monolayer of Al2SeTe2 adopting the α-In2Se3 structure, layer sequence Te–Al–Te–Al–Se from top to bottom, geometry optimized from a polar guess, CN 4 metal at the bottom and CN 6 metal at the top
functional: PBEsol with spin-orbit coupling
remark: not checked against measurements; rough, as the gap is nearly or fully closed; another form is lower than the polar one
calculated energy band gap: 0.07 eV

cubic zinc-blende BeO with 50% of the cations substituted by Zn, fully relaxed, single Be24Zn24O48 SQS
functional: DFT (PBEsol)
remark: the same calculation in HSE06 missed its lab check
calculated energy band gap (counting any defect levels): 2.39 eV

Pca2₁ ZrO2 with 12.5% Al on cation sites, compensated by vacancies on 3.12% of O sites, (001) film, εxx = εyy = -2%, single SQS cell (Zr28Al4O62)
functional: HSE06 on r2SCAN+rVV10 geometries
remark: not checked against measurements; the polar phase is strongly distorted
calculated energy band gap (counting any defect levels): 5.22 eV

MgO in the rock-salt structure with Zn occupying 4 of the 16 Mg sites in the cell, one quasi-random cell, stress-free, space group Fmm2
functional: HSE06 on r2SCAN+rVV10 geometries
remark: not checked against measurements
calculated energy band gap: 5.05 eV

AlN:Be (rock salt, 18.8 cation% Be, 6.25% of N sites vacant for charge compensation), fully relaxed, single Al39Be9N45 SQS
functional: r2SCAN+rVV10
remark: the same calculation in HSE06 missed its lab check
calculated energy band gap (counting any defect levels): 2.69 eV

anatase TiO2 with 1 B for Ti and 1 F for O in 16 formula units, lowest arrangement found, stress-free, space group P1
functional: r2SCAN+rVV10
remark: not checked against measurements
calculated energy band gap: 2.59 eV

parallel-stacked bilayer WSi2N4 (AbBcBbA BcCaCcB), 4 GPa out-of-plane compression, bottom-to-top site notation, anions capitalized
functional: HSE06 on r2SCAN+rVV10 geometries
remark: not checked against measurements
calculated energy band gap: 2.42 eV

perovskite-type SrHfO3 in which cadmium replaces 1 of the strontium atoms in 8 formula units, relaxed to zero stress, P-4m2 symmetry
functional: HSE06 on r2SCAN+rVV10 geometries
remark: not checked against measurements
calculated energy band gap: 5.70 eV

rock-salt GaN co-doped with 16.7 at.% Zn and 16.7 at.% Ge (cation basis), fully relaxed, single Ga32Zn8Ge8N48 SQS
functional: HSE06 on r2SCAN+rVV10 geometries
remark: this method missed its lab check
calculated energy band gap (counting any defect levels): 1.40 eV

bilayer of GaSe-type GaInSe2 (Se-In-Ga-Se from the bottom) on GaSe-type GaInSe2 (Se-Ga-In-Se from the bottom) in AbbA CbbC stacking, site letters run upward through the stack, cations lowercase and anions uppercase
functional: rev-vdW-DF2 with spin-orbit coupling
remark: not checked against measurements
calculated energy band gap: 0.92 eV

rock-salt SrO with 1 Mg for Sr in 16 formula units, stress-free, space group R3m
functional: DD-PBE0 on r2SCAN+rVV10 geometries
remark: not checked against measurements
calculated energy band gap: 5.75 eV

antipolar orthorhombic (Pbca) Hf0.5Zr0.5O2 with Cr on 18.8% of the cation sites and compensating vacancies on 4.69% of the O sites, stress-free, one quasi-random Hf13Zr13Cr6O61 cell
functional: HSE06 on r2SCAN+rVV10 geometries
remark: not checked against measurements
calculated energy band gap (counting any defect levels): 3.28 eV

ZnS:Ca (4.17 cat%), layered hexagonal structure with the layers fixed flat, fully relaxed, single Zn46Ca2S48 SQS
functional: HSE06 on r2SCAN+rVV10 geometries
remark: this method missed its lab check
calculated energy band gap (counting any defect levels): 2.65 eV

a bilayer of HfSSe (Se-Hf-S from the bottom) on ZrS2 in AbC BaC stacking, sites lettered from the bottom, anions in capitals, strained to a common lattice
functional: rev-vdW-DF2 with spin-orbit coupling
remark: not checked against measurements
calculated energy band gap: 0.24 eV

orthorhombic Pca2_1 HfO2 with La and Si on 12.5% and 6.25% of the cation sites and compensating V_O on 3.12% of the O sites, fully relaxed, single Hf26La4Si2O62 SQS
functional: r2SCAN meta-GGA
remark: not checked against measurements
calculated energy band gap (counting any defect levels): 4.66 eV

wurtzite GaN with Be on 25% of the cation sites and Ge on 25% of the cation sites, stress-free, one quasi-random Ga24Be12Ge12N48 cell, lowest unconstrained path found for polarization reversal in 48 formula units
functional: HSE06 on r2SCAN+rVV10 geometries
calculated energy band gap (at the transition state): 3.12 eV

Ca-Zr co-doped h-BN-like AlN (16.7% Ca, 16.7% Zr of cation sites), constrained to be planar, +3% biaxial strain relative to the wurtzite phase's (0001) plane, one Al32Ca8Zr8N48 SQS cell
functional: HSE06 on r2SCAN+rVV10 geometries
remark: this method missed its lab check
calculated energy band gap (counting any defect levels): 1.63 eV

monoclinic (P21/c) Hf0.5Zr0.5O2 with La on 3.12% of the cation sites and P on 3.12% of the cation sites, stress-free, one quasi-random Hf15Zr15LaPO64 cell
functional: HSE06 on r2SCAN+rVV10 geometries
remark: not checked against measurements
calculated energy band gap (counting any defect levels): 5.40 eV

ZrO2:Mg,W (6.25 and 6.25 cat%, respectively) in the monoclinic P21/c phase, fully relaxed, single Zr28Mg2W2O64 SQS
functional: DFT (PBEsol)
remark: not checked against measurements
calculated energy band gap (counting any defect levels): 2.53 eV

Se-doped wurtzite Zn0.67Mg0.33O (8.33% anion substitution), no applied stress, one quasirandom Zn32Mg16O44Se4 supercell, lowest-energy route found for polarity inversion of 48 f.u., path unconstrained
functional: HSE06 on r2SCAN+rVV10 geometries
calculated energy band gap (at the transition state): 2.80 eV

antipolar orthorhombic (Pbca) ZrO2 with In on 6.25% of the cation sites and compensating vacancies on 1.56% of the O sites, clamped to the polar phase's (001) plane at +2% biaxial strain, in its own lowest orientation, one quasi-random Zr30In2O63 cell
functional: DFT (PBEsol)
remark: not checked against measurements
calculated energy band gap (counting any defect levels): 3.41 eV

Be-Hf co-doped h-BN-like GaN (4.17% Be, 4.17% Hf of cation sites), constrained to be planar, fully relaxed, single Ga44Be2Hf2N48 SQS
functional: DFT-LDA
remark: the same calculation in HSE06 missed its lab check
calculated energy band gap (counting any defect levels): 1.66 eV

rock-salt ZnO co-doped with 25 at.% Li and 25 at.% Al (cation basis), fully relaxed, single Zn24Li12Al12O48 SQS
functional: HSE06 on r2SCAN+rVV10 geometries
remark: this method missed its lab check
calculated energy band gap (counting any defect levels): 4.17 eV

a 6-layer stack of MoS2 in AbA BcB CaC AbA BcB AbA stacking, sites lettered from the bottom, anions in capitals
functional: HSE06 on r2SCAN+rVV10 geometries
remark: not checked against measurements
calculated energy band gap: 1.38 eV